H_fcc/Ru(0001) at θ_H = 1, surface Ru atom (bonded to 3 H and 9 Ru, and to Si of the adsorbate; 0.2 Å above the adsorbate-free surface's top heavy atom) beside intact adsorbed SiF2, adsorbate coverage of 0.99 per nm² by r2SCAN on r2SCAN+rVV10 geometries (remark: a bond of the surface opens) -> Ru Bader charge (ground state) 0.09 e, net Bader charge of the core-ionized ruthenium atom, core-hole charge included -0.21 e